Computed values

According to RPBE//r2SCAN+rVV10, the etch step (*O)3SiF + HF(g) → (*O)2SiF2 + *OH (HF breaking the Si-O back bond, with a neighbouring group of the surface as the proton's relay) on SiO2 (amorphous, free surface OH: 1.4 nm⁻²) (Si center, neighbors before reaction F (1.58 Å), O (1.62 Å), O (1.64 Å) and O (1.66 Å), scission of the 1.62 Å bond, 1.45 nm² cell) (remark: r2SCAN+rVV10 missed its lab check on barriers; one patch of a glass that a learned potential made; one site of one small amorphous model; the surface is metastable, as it has a lower form) has an activation barrier (from the adsorbed state) of 1.75 eV, a transition-state energy (relative to the separated reactants) of 1.65 eV and a reverse barrier of 2.12 eV.
At the HSE06-D3(BJ)//r2SCAN+rVV10 level, the reaction Si2H6(g) → SiH3* + SiH3* (dissociative adsorption) at two bonded surface atoms (bare Ge and bare Ge) on otherwise H-terminated Si(110) (surface supercell of 1.25 nm²) (remark: r2SCAN+rVV10 missed its lab check on barriers) shows an activation barrier (from the adsorbed state) of 0.76 eV, a transition-state energy (relative to the separated reactants) of 0.17 eV, a reverse barrier of 2.46 eV and an overall barrier (largest rise from any state to a later one) of 0.76 eV.